## NaAlF5 in C2/c, no. 15
r2SCAN shifted to the HSE06 gap results
direct optical absorption onset E_onset at 10 μm⁻¹: 1.08 eV
limiting efficiency of a 0.5-micrometre-thick solar cell based on the direct absorption spectrum: 20.3 %

## Rb3CeF6 in Fm-3m, no. 225
r2SCAN+U shifted to the HSE06 gap results
direct optical absorption onset E_onset at 10 μm⁻¹: 5.45 eV
absorption coefficient at 589 nm from direct transitions: 0.00 per μm
limiting efficiency of a 0.5-micrometre-thick solar cell based on the direct absorption spectrum: 0.0 %

## RhSbF6 in Fm-3m
r2SCAN shifted to the HSE06 gap results
direct optical absorption onset E_onset at 10 μm⁻¹: 3.05 eV
absorption coefficient at 589 nm from direct transitions: 0.00 per μm
limiting efficiency of a 0.5-micrometre-thick solar cell based on the direct absorption spectrum: 4.8 %

## cubic double perovskite strontium nickel tungstate
r2SCAN+U shifted to the HSE06 gap results
direct optical absorption onset E_onset at 10 μm⁻¹: 4.67 eV
absorption coefficient at 589 nm from direct transitions: 0.00 per μm
limiting efficiency of a 0.5-micrometre-thick solar cell based on the direct absorption spectrum: 0.0 %

## Cs2KInCl6 in Fm-3m, no. 225
r2SCAN+rVV10 shifted to the HSE06 gap results
direct optical absorption onset E_onset at 10 μm⁻¹: 6.04 eV
absorption coefficient at 589 nm from direct transitions: 0.00 per μm
limiting efficiency of a 0.5-micrometre-thick solar cell based on the direct absorption spectrum: 0.0 %

## sodium thioantimonite (Na3SbS3) in P2_13, no. 198
r2SCAN shifted to the HSE06 gap results
direct optical absorption onset E_onset at 10 μm⁻¹: 3.35 eV
absorption coefficient at 589 nm from direct transitions: 0.00 per μm
limiting efficiency of a 0.5-micrometre-thick solar cell based on the direct absorption spectrum: 2.0 %

## Rb2CaGeI6 in Fm-3m, no. 225
r2SCAN+rVV10 shifted to the HSE06 gap results
direct optical absorption onset E_onset at 10 μm⁻¹: 3.61 eV
absorption coefficient at 589 nm from direct transitions: 0.00 per μm
limiting efficiency of a 0.5-micrometre-thick solar cell based on the direct absorption spectrum: 1.8 %

## Fr2NaInCl6 in Fm-3m, no. 225
r2SCAN+rVV10 shifted to the HSE06 gap results
direct optical absorption onset E_onset at 10 μm⁻¹: 5.73 eV
absorption coefficient at 589 nm from direct transitions: 0.00 per μm
limiting efficiency of a 0.5-micrometre-thick solar cell based on the direct absorption spectrum: 0.0 %

## Fr2ThBr6 in Fm-3m, no. 225
r2SCAN+rVV10 shifted to the HSE06 gap results
direct optical absorption onset E_onset at 10 μm⁻¹: 5.59 eV
absorption coefficient at 589 nm from direct transitions: 0.00 per μm
limiting efficiency of a 0.5-micrometre-thick solar cell based on the direct absorption spectrum: 0.0 %

## Fr2CuBrCl6 in I4/mmm, no. 139
r2SCAN+rVV10 shifted to the HSE06 gap results
direct optical absorption onset E_onset at 10 μm⁻¹: 1.48 eV
limiting efficiency of a 0.5-micrometre-thick solar cell based on the direct absorption spectrum: 32.3 %

## Cs2KFeF6 in Fm-3m
r2SCAN+U shifted to the HSE06 gap results
direct optical absorption onset E_onset at 10 μm⁻¹: 6.62 eV
absorption coefficient at 589 nm from direct transitions: 0.00 per μm
limiting efficiency of a 0.5-micrometre-thick solar cell based on the direct absorption spectrum: 0.0 %

## Rb3HPo in Pm-3m, no. 221
r2SCAN+rVV10 shifted to the HSE06 gap results
direct optical absorption onset E_onset at 10 μm⁻¹: 3.44 eV
absorption coefficient at 589 nm from direct transitions: 0.00 per μm
limiting efficiency of a 0.5-micrometre-thick solar cell based on the direct absorption spectrum: 5.4 %

## PdHfF6 in Fm-3m, no. 225
r2SCAN shifted to the HSE06 gap results
direct optical absorption onset E_onset at 10 μm⁻¹: 4.64 eV
absorption coefficient at 589 nm from direct transitions: 0.00 per μm
limiting efficiency of a 0.5-micrometre-thick solar cell based on the direct absorption spectrum: 0.0 %

## Cs2LiUCl6 in Fm-3m
r2SCAN+U shifted to the HSE06 gap results
direct optical absorption onset E_onset at 10 μm⁻¹: 3.31 eV
absorption coefficient at 589 nm from direct transitions: 0.00 per μm
limiting efficiency of a 0.5-micrometre-thick solar cell based on the direct absorption spectrum: 2.8 %

## Cu6PaO8Cl in Fm-3m, no. 225
r2SCAN shifted to the HSE06 gap results
direct optical absorption onset E_onset at 10 μm⁻¹: 3.31 eV
absorption coefficient at 589 nm from direct transitions: 0.00 per μm
limiting efficiency of a 0.5-micrometre-thick solar cell based on the direct absorption spectrum: 2.1 %

## strontium hexafluorotitanate (SrTiF6) in Fm-3m, no. 225
r2SCAN shifted to the HSE06 gap results
direct optical absorption onset E_onset at 10 μm⁻¹: 7.68 eV
absorption coefficient at 589 nm from direct transitions: 0.00 per μm
limiting efficiency of a 0.5-micrometre-thick solar cell based on the direct absorption spectrum: 0.0 %